Simulation summary

With r2SCAN+rVV10 with HSE06 band edges + a hydrogenic model with r2SCAN's band mass, we obtain for tellurium incorporated on the antimony sublattice (Te_Sb) in indium monoantimonide (at the chemical-potential limit giving the lowest formation energy, Δμ(Te) = -0.88 eV, Δμ(Sb) = -0.41 eV (elemental references)) (remark: an unsure finite-size correction; not checked against measurements) a defect formation energy of the 0 charge state for EF at the valence band edge of 0.11 eV.

With r2SCAN with HSE06 band edges + a hydrogenic model with r2SCAN's band mass, we obtain for O on N's site in wurtzite GaN [P63mc] (in the growth that favours it most, with chemical potentials relative to the elements of -3.37 eV for O and -1.13 eV for N) (remark: not checked against measurements) a defect formation energy of the 0 charge state for EF at the valence band edge of 1.33 eV.

Calculations on interstitial As in β-Ga2O3 [C2/m] (in the growth that favours it most, with chemical potentials relative to the elements of 0 eV for As) with r2SCAN with HSE06 band edges (remark: a lower state may be missing; an unsure finite-size correction; not checked against measurements) yield a defect formation energy of the +5 charge state for EF at the valence band edge of -6.83 eV, a defect formation energy of the +4 charge state for EF at the valence band edge of -4.04 eV, a defect formation energy of the +3 charge state for EF at the valence band edge of -3.10 eV and a formation energy ΔEf with the Fermi level at the center of the bandgap of 3.19 eV.

Calculations on Sn on Si's site in alpha-Si3N4 [P31c] (on the 6c site with 4 N neighbours at a mean 1.74 Å, in the growth that favours it most, with chemical potentials relative to the elements of 0 eV for Sn and -1.6 eV for Si) with r2SCAN with HSE06 band edges (remark: not converged with the cell's size; not checked against measurements) yield a defect formation energy of the 0 charge state for EF at the valence band edge of 2.76 eV, a defect formation energy of the -1 charge state for EF at the valence band edge of 7.94 eV, a defect formation energy of the -2 charge state for EF at the valence band edge of 11.75 eV and a formation energy ΔEf with the Fermi level at the center of the bandgap of 2.76 eV.

With r2SCAN with HSE06 band edges, we obtain for gallium incorporated on the indium sublattice (Ga_In) in c-diindium trioxide (Wyckoff 8a site with 6 O neighbours, mean distance 2.18 Å, under the most favourable growth conditions, Δμ_Ga = -3.58 eV and Δμ_In = -2.98 eV relative to the elemental phases) (remark: not checked against measurements) a defect formation energy of the 0 charge state for EF at the valence band edge of 0.44 eV and a formation energy ΔEf with the Fermi level at the center of the bandgap of 0.44 eV.

Calculations on interstitial Cl in ferroelectric LiTaO3 [R3c] (in the growth that favours it most, with chemical potentials relative to the elements of -1.2 eV for Cl) with r2SCAN with HSE06 band edges (remark: a lower state may be missing; an unsure finite-size correction; not checked against measurements) yield a defect formation energy of the +5 charge state for EF at the valence band edge of -2.90 eV and a defect formation energy of the +4 charge state for EF at the valence band edge of -1.96 eV.

Calculations on niobium incorporated on the carbon sublattice (Nb_C) in 3C-carborundum [F-43m, cubic] (at the chemical-potential limit giving the lowest formation energy, Δμ(Nb) = -1.08 eV, Δμ(C) = -0.33 eV (elemental references)) with r2SCAN with HSE06 band edges (remark: not converged with the cell's size; not checked against measurements) yield a defect formation energy of the +2 charge state for EF at the valence band edge of 6.37 eV, a defect formation energy of the +1 charge state for EF at the valence band edge of 7.23 eV, a defect formation energy of the -1 charge state for EF at the valence band edge of 12.10 eV and a formation energy ΔEf with the Fermi level at the center of the bandgap of 8.34 eV.

Calculations on zirconium incorporated on the germanium sublattice (Zr_Ge) in zinc-blende GeSi (at the chemical-potential limit giving the lowest formation energy, Δμ(Zr) = -1.99 eV, Δμ(Ge) = 0 eV (elemental references)) with r2SCAN with HSE06 band edges (remark: not checked against measurements) yield a defect formation energy of the 0 charge state for EF at the valence band edge of 4.15 eV, a defect formation energy of the -1 charge state for EF at the valence band edge of 5.57 eV, a defect formation energy of the -2 charge state for EF at the valence band edge of 6.65 eV, a defect formation energy of the -3 charge state for EF at the valence band edge of 8.28 eV and a formation energy ΔEf with the Fermi level at the center of the bandgap of 4.15 eV.

Calculations on gold incorporated on the hafnium sublattice (Au_Hf) in o-hafnium(IV) oxide [Pca21, orthorhombic] (at the chemical-potential limit giving the lowest formation energy, Δμ(Au) = 0 eV, Δμ(Hf) = -9.15 eV (elemental references)) with r2SCAN with HSE06 band edges (remark: not checked against measurements) yield a defect formation energy of the +1 charge state for EF at the valence band edge of 2.35 eV, a defect formation energy of the 0 charge state for EF at the valence band edge of 3.67 eV, a defect formation energy of the -1 charge state for EF at the valence band edge of 5.34 eV, a defect formation energy of the -2 charge state for EF at the valence band edge of 8.32 eV, a defect formation energy of the -3 charge state for EF at the valence band edge of 11.77 eV and a formation energy ΔEf with the Fermi level at the center of the bandgap of 2.23 eV.

Calculations on cobalt incorporated on the titanium sublattice (Co_Ti) in tetragonal lead(II) titanate [P4mm, tetragonal] (at the chemical-potential limit giving the lowest formation energy, Δμ(Co) = -1.77 eV, Δμ(Ti) = -8.05 eV (elemental references)) with r2SCAN with HSE06 band edges (remark: the defect may not keep this charge in a larger cell; not checked against measurements) yield a defect formation energy of the +2 charge state for EF at the valence band edge of 1.86 eV.

Calculations on chromium incorporated on the zinc sublattice (Cr_Zn) in IGZO [R3m, rhombohedral] (at the chemical-potential limit giving the lowest formation energy, Δμ(Cr) = -1.77 eV, Δμ(Zn) = -0.21 eV (elemental references)) with r2SCAN with HSE06 band edges (remark: an unsure finite-size correction; not checked against measurements) yield a defect formation energy of the +4 charge state for EF at the valence band edge of -4.99 eV and a defect formation energy of the +3 charge state for EF at the valence band edge of -4.63 eV.

Calculations on the boron interstitial (B_i) in germanium (μi = μi(pure element) for every species) with HSE (remark: an unsure finite-size correction; a lower state may be missing; not checked against measurements) yield a defect formation energy of the -1 charge state for EF at the valence band edge of 4.79 eV.

Calculations on a substitutional lanthanum atom (La_C) in diamond (carbon) (at the chemical-potential limit giving the lowest formation energy, Δμ(La) = -1.17 eV, Δμ(C) = 0.12 eV (elemental references)) with r2SCAN with HSE06 band edges (remark: not converged with the cell's size; an unsure finite-size correction; not checked against measurements) yield a defect formation energy of the +2 charge state for EF at the valence band edge of 19.53 eV.

Calculations on ruthenium incorporated on the titanium sublattice (Ru_Ti) in tetragonal barium metatitanate [P4mm, tetragonal] (at the chemical-potential limit giving the lowest formation energy, Δμ(Ru) = -1.98 eV, Δμ(Ti) = -8.73 eV (elemental references)) with r2SCAN with HSE06 band edges (remark: the perfect host is probably unstable at 0 K; not checked against measurements) yield a defect formation energy of the +4 charge state for EF at the valence band edge of -4.21 eV, a defect formation energy of the +3 charge state for EF at the valence band edge of -3.58 eV, a defect formation energy of the +2 charge state for EF at the valence band edge of -2.88 eV, a defect formation energy of the +1 charge state for EF at the valence band edge of -1.97 eV, a defect formation energy of the 0 charge state for EF at the valence band edge of 0.10 eV and a defect formation energy of the -1 charge state for EF at the valence band edge of 2.33 eV.

Calculations on boron incorporated on the selenium sublattice (B_Se) in gamma-indium(II) selenide (Wyckoff 3a site with 3 In neighbours, mean distance 2.65 Å, under the most favourable growth conditions, Δμ_B = 0 eV and Δμ_Se = -1.31 eV relative to the elemental phases) with r2SCAN+rVV10 with HSE06 band edges (remark: not checked against measurements) yield a defect formation energy of the +1 charge state for EF at the valence band edge of 4.09 eV, a defect formation energy of the 0 charge state for EF at the valence band edge of 3.25 eV, a defect formation energy of the -1 charge state for EF at the valence band edge of 3.63 eV, a defect formation energy of the -2 charge state for EF at the valence band edge of 5.30 eV and a formation energy ΔEf with the Fermi level at the center of the bandgap of 3.05 eV.

With r2SCAN with HSE06 band edges + a polaron self-interaction correction, we obtain for Mg on Zr's site in HfZrO4 [Cmmm] (in the growth that favours it most, with chemical potentials relative to the elements of -4.85 eV for Mg and -9.04 eV for Zr) (remark: the host itself is unstable; the chemical potentials are unsure; not checked against measurements) a defect formation energy of the -1 charge state for EF at the valence band edge of 4.15 eV.

Calculations on the arsenic interstitial (As_i) in alpha-aluminum(III) oxide [R-3c, rhombohedral] (growth conditions chosen to minimise the dopant's formation energy, As chemical potential 0 eV referenced to the element) with r2SCAN with HSE06 band edges (remark: a lower state may be missing; not checked against measurements) yield a defect formation energy of the +2 charge state for EF at the valence band edge of 2.77 eV, a defect formation energy of the +1 charge state for EF at the valence band edge of 6.46 eV, a defect formation energy of the -1 charge state for EF at the valence band edge of 18.07 eV and a defect formation energy of the -2 charge state for EF at the valence band edge of 24.53 eV.

With r2SCAN+rVV10 with HSE06 band edges, we obtain for chlorine incorporated on the nitrogen sublattice (Cl_N) in hexagonal boron nitride (at the chemical-potential limit giving the lowest formation energy, Δμ(Cl) = -1.56 eV, Δμ(N) = -2.81 eV (elemental references)) (remark: not converged with the cell's size; an unsure finite-size correction; not checked against measurements) a defect formation energy of the +2 charge state for EF at the valence band edge of 1.87 eV.

Calculations on Na on Ga's site in zinc-blende GaSb [F-43m] (in the growth that favours it most, with chemical potentials relative to the elements of -0.79 eV for Na and -0.34 eV for Ga) with r2SCAN+rVV10 with HSE06 band edges (remark: an unsure finite-size correction; not checked against measurements) yield a defect formation energy of the -2 charge state for EF at the valence band edge of 2.69 eV and a formation energy ΔEf with the Fermi level at the center of the bandgap of 1.81 eV.

Calculations on N on Se's site in α-GeSe [Pnma] (in the growth that favours it most, with chemical potentials relative to the elements of -1.03 eV for N and -0.45 eV for Se) with r2SCAN+rVV10 with HSE06 band edges (remark: not checked against measurements) yield a defect formation energy of the +1 charge state for EF at the valence band edge of 2.43 eV, a defect formation energy of the -1 charge state for EF at the valence band edge of 2.61 eV and a formation energy ΔEf with the Fermi level at the center of the bandgap of 1.93 eV.

With HSE, we obtain for arsenic incorporated on the oxygen sublattice (As_O) in monoclinic zirconium(IV) oxide (Wyckoff 4e, first shell of 3 Zr + 1 O, mean neighbour distance 2.21 Å, atoms exchanged with the pure elements) (remark: an unsure finite-size correction; not checked against measurements) a defect formation energy of the +5 charge state for EF at the valence band edge of -5.11 eV.

Calculations on a substitutional phosphorus atom (P_Si) in elemental silicon (at the chemical-potential limit giving the lowest formation energy, Δμ(P) = -0.36 eV, Δμ(Si) = 0 eV (elemental references)) with r2SCAN with HSE06 band edges + a hydrogenic model with r2SCAN's band mass (remark: not checked against measurements) yield a defect formation energy of the 0 charge state for EF at the valence band edge of 0.81 eV.

Calculations on interstitial Mo in zinc-blende ZnSe [F-43m] (in the growth that favours it most, with chemical potentials relative to the elements of 0 eV for Mo) with r2SCAN with HSE06 band edges (remark: a lower state may be missing; not checked against measurements) yield a defect formation energy of the +2 charge state for EF at the valence band edge of 1.47 eV, a defect formation energy of the +1 charge state for EF at the valence band edge of 2.78 eV, a defect formation energy of the 0 charge state for EF at the valence band edge of 4.84 eV and a formation energy ΔEf with the Fermi level at the center of the bandgap of 3.89 eV.

Calculations on B on O's site in hexagonal La2O3 [P-3m1] (on the 1a site with 6 La + 6 O neighbours at a mean 2.94 Å, in the growth that favours it most, with chemical potentials relative to the elements of -0.77 eV for B and -6.12 eV for O) with r2SCAN with HSE06 band edges (remark: not checked against measurements) yield a defect formation energy of the +4 charge state for EF at the valence band edge of -10.45 eV, a defect formation energy of the +3 charge state for EF at the valence band edge of -7.32 eV, a defect formation energy of the +2 charge state for EF at the valence band edge of -3.95 eV, a defect formation energy of the +1 charge state for EF at the valence band edge of -0.54 eV, a defect formation energy of the 0 charge state for EF at the valence band edge of 3.14 eV and a defect formation energy of the -1 charge state for EF at the valence band edge of 6.89 eV.

Calculations on Pd on Al's site in wurtzite AlN [P63mc] (with the pure elements as reservoirs) with HSE (remark: a hybrid suits this metal reservoir poorly; not checked against measurements) yield a defect formation energy of the -2 charge state for EF at the valence band edge of 13.29 eV and a defect formation energy of the -3 charge state for EF at the valence band edge of 17.66 eV.

With r2SCAN with HSE06 band edges, we obtain for a substitutional K impurity at the Zn site in wurtzite zinc monoxide (growth conditions chosen to minimise the dopant's formation energy, chemical potentials of -1.68 eV (K) and -2.18 eV (Zn) referenced to the elements) (remark: not converged with the cell's size; not checked against measurements) a defect formation energy of the +1 charge state for EF at the valence band edge of 3.66 eV, a defect formation energy of the -1 charge state for EF at the valence band edge of 3.28 eV and a formation energy ΔEf with the Fermi level at the center of the bandgap of 2.01 eV.

With r2SCAN with HSE06 band edges, we obtain for potassium incorporated on the aluminum sublattice (K_Al) in Al7InN8 [Cm, monoclinic] (chemically ordered alloy, host site 2a with 4-fold N coordination, d_avg = 1.91 Å, μ_K = -1.32 eV and μ_Al = -3.06 eV vs. the elements) (remark: a lower state may be missing; not converged with the cell's size; not checked against measurements) a defect formation energy of the -2 charge state for EF at the valence band edge of 10.58 eV.

With r2SCAN with HSE06 band edges, we obtain for oxygen incorporated on the carbon sublattice (O_C) in tetraboron carbide [Cm, monoclinic] (Wyckoff 2a site with 4 B neighbours, mean distance 1.56 Å, under the most favourable growth conditions, Δμ_O = -4.32 eV and Δμ_C = 0 eV relative to the elemental phases) (remark: not checked against measurements) a defect formation energy of the +2 charge state for EF at the valence band edge of 1.66 eV, a defect formation energy of the +1 charge state for EF at the valence band edge of 2.62 eV, a defect formation energy of the 0 charge state for EF at the valence band edge of 2.77 eV, a defect formation energy of the -2 charge state for EF at the valence band edge of 10.58 eV and a formation energy ΔEf with the Fermi level at the center of the bandgap of 2.77 eV.

Calculations on the tantalum interstitial (Ta_i) in CuAu-I AlAs2Ga (ordered phase of the alloy, optimal growth conditions for incorporation, Ta chemical potential -0.51 eV relative to its elemental reference) with r2SCAN with HSE06 band edges (remark: a lower state may be missing; an unsure finite-size correction; not checked against measurements) yield a defect formation energy of the +5 charge state for EF at the valence band edge of 3.12 eV, a defect formation energy of the +4 charge state for EF at the valence band edge of 2.91 eV and a defect formation energy of the +3 charge state for EF at the valence band edge of 2.57 eV.

With r2SCAN+rVV10 with HSE06 band edges, we obtain for interstitial N in As2Se3 [C2/m] (in the growth that favours it most, with chemical potentials relative to the elements of -1.03 eV for N) (remark: a lower state may be missing; not checked against measurements) a defect formation energy of the +3 charge state for EF at the valence band edge of 3.01 eV, a defect formation energy of the +2 charge state for EF at the valence band edge of 3.36 eV, a defect formation energy of the 0 charge state for EF at the valence band edge of 3.27 eV, a defect formation energy of the -1 charge state for EF at the valence band edge of 3.38 eV, a defect formation energy of the -3 charge state for EF at the valence band edge of 5.55 eV and a formation energy ΔEf with the Fermi level at the center of the bandgap of 2.85 eV.

With r2SCAN+rVV10 with HSE06 band edges, we obtain for zirconium incorporated on the zinc sublattice (Zr_Zn) in zinc telluride (at the chemical-potential limit giving the lowest formation energy, Δμ(Zr) = -1.23 eV, Δμ(Zn) = -0.08 eV (elemental references)) (remark: not checked against measurements) a defect formation energy of the +2 charge state for EF at the valence band edge of 0.27 eV, a defect formation energy of the +1 charge state for EF at the valence band edge of 0.97 eV, a defect formation energy of the 0 charge state for EF at the valence band edge of 2.30 eV, a defect formation energy of the -1 charge state for EF at the valence band edge of 4.29 eV, a defect formation energy of the -2 charge state for EF at the valence band edge of 6.94 eV and a defect formation energy of the -3 charge state for EF at the valence band edge of 9.56 eV.

With r2SCAN with HSE06 band edges, we obtain for oxygen incorporated on the nitrogen sublattice (O_N) in Al7N8Sc [Cm, monoclinic] (ordered alloy, 2a site coordinated by 3 Al and 1 Sc at an average distance of 1.92 Å, under the growth conditions most favorable for this defect, Δμ_O = -4.83 eV and Δμ_N = -1.96 eV relative to the elemental phases) (remark: the host itself is unstable; the chemical potentials are unsure; an unsure finite-size correction; not checked against measurements) a defect formation energy of the -3 charge state for EF at the valence band edge of 18.69 eV.